Calculated properties

BCaPPt₂ (I4mm, No. 107) | r2SCAN | average DOS within approximately ±0.2 eV of the Fermi level 0.399 states/eV per atom | Drude ħω_p (rms average over x, y and z) 3.059 eV | unscreened plasma energy in the basal plane 2.350 eV | ħω_p,c 4.127 eV | ⟨ρλ⟩ (orientational average) 23.70 10⁻¹⁶ Ω m² | basal-plane ρλ 35.89 10⁻¹⁶ Ω m²
SrYScTe4 (P2/m), +2.4% biaxial strain in the (001) plane, other dimensions held | r2SCAN+rVV10+SOC | calculated band-gap energy 0.83 eV
Ga₃Se₂Te (Cm, No. 8), +1% biaxial strain in the (001) plane, other dimensions held | r2SCAN+D3(BJ) | frequency of the lowest Γ-point optical mode (negative values denote imaginary frequencies) 50.57 cm-1
Al₄AsGa₂P₅ (P3m1, No. 156) | PBEsol | calculated band-gap energy 1.21 eV
Se₄Sn₂Te₂Zr (P3m1, No. 156) | r2SCAN+rVV10+SOC | average DOS within approximately ±0.2 eV of the Fermi level 0.140 states/eV per atom
Ca₂LaNbO₆ (I4/m, No. 87) | HLE16 | mean high-frequency relative permittivity 4.586 | static refractive index n(0) averaged over directions 2.142 | linear birefringence (e-ray index minus o-ray index) 0.066
Cd3HgSSeTe2 (Amm2) | r2SCAN | atomic volume 31.1 Å³/atom
MnTaV (Imma, No. 74) | PBEsol (remark: without LO-TO splitting) | top zone-centre optical mode 416 cm-1
Cu₂GeHgSeTe₃ (Cm, No. 8) | HSE06 (remark: doubtful) | calculated band-gap energy 0.31 eV
Al₂InN₆Y₃ (C2/m, No. 12) | HSE06 | calculated smallest direct gap 2.583 eV | direction-averaged hole mass mh (harmonic mean) 0.556 m0
ScNbO4 (I41/a) | PBEsol | ε(0) 39.1
Ba₂O₆RuTl (Fm3̄m, No. 225) | PBEsol (remark: not the ground state) | total magnetic moment per atom 0.30 μB/atom
silica (Ama2, No. 40) | r2SCAN | ω_max(Γ) of the simulation cell 1211 cm-1
BiSiTe₃ (R3̄, No. 148) | HSE06+D3(BJ) | electron effective mass m* 0.14 m0
WMo2 (P-1), +3% biaxial strain in the (010) plane, other dimensions held | EAM (force field) | strain-induced change in total energy 54.78 meV/atom | mean biaxial stress (tension positive) 17.37 GPa
Al₂La₂S₃Se (Pm, No. 6) | PBEsol | incompressibility 68 GPa
AlGa₂InO₆ (R3̄, No. 148) | HSE06+BSE | 589 nm refractive index with excitonic contributions included 1.985
La₂NPtZn (P4/mmm, No. 123) | PBEsol | atomic volume 20.0 Å³/atom
Ni₄PdPt (F4̄3m, No. 216), on the lattice of MnPdNi4 | PBEsol | mean nearest-neighbour distance 2.448 Å | average Pt-site bond length (16 nearest neighbors) 2.745 Å
Au₂B₂SSeTe₂ (C2, No. 5) | r2SCAN | E_f 0.07 eV atom⁻¹
PdV₈ (I4/mmm, No. 139), at 3 GPa | SevenNet-l3i5 (machine-learned potential) (remark: without LO-TO splitting) | top zone-centre optical mode 304 cm-1
Au₄Ba₂GaIn₂Zn (C222, No. 21) | SOGGA | average DOS within approximately ±0.2 eV of the Fermi level 0.542 states/eV per atom
MgO₄Sn₃ (Amm2, No. 38) | r2SCAN+rVV10 (remark: without LO-TO splitting) | top zone-centre optical mode 583 cm-1
L12 Pt₃Ti (Pm3̄m, No. 221), at 12 GPa | PET-OMat-S (machine-learned potential) (remark: without LO-TO splitting) | top zone-centre optical mode 192 cm-1
BeCdSe₂ (Pna2₁, No. 33) | r2SCAN | electron effective mass m* 0.19 m0
F₂K (R3̄m, No. 166) | HSE06 | calculated smallest direct gap 2.664 eV
HfSb₂Ti₅ (P4̄m2, No. 115) | PBEsol | incompressibility 127 GPa
As₂Ga₃P (P6₃mc, No. 186) | HSEsol | calculated band-gap energy 1.52 eV
Ca₃Ge₂O₈Sr (Pm, No. 6), on the lattice of SrCa3Sn2O8 | r2SCAN0 | calculated smallest direct gap 5.160 eV
CuCoP (F-43m) | MACE-MPA-0 (machine-learned potential) | E_f -0.25 eV atom⁻¹
BInTi₃ (Pm3̄m, No. 221) | HSE12 | calculated band-gap energy 0.00 eV
ditantalum silicide (I4/mcm, No. 140), -3% biaxial strain in the (001) plane | PBEsol (remark: without LO-TO splitting) | top zone-centre optical mode 449 cm-1